DFT results

| Crystal | Symmetry | Functional | E_form [eV/atom] |
|---|---|---|---|
| orthorhombic CsLiZn3Al2Te7 | P222_1, #17 | HSE06+D3 | -0.69 |
| hexagonal tantalum digermanide (TaGe2) | P6_222, #180 | r2SCAN+rVV10 | -0.24 |
| tetragonal Co2Zn2N (cobalt zinc nitride) | P4/mmm, #123 | r²SCAN | 0.16 |
| orthorhombic Mn7Si2B6 | Pmmn, #59 | r²SCAN | -0.39 |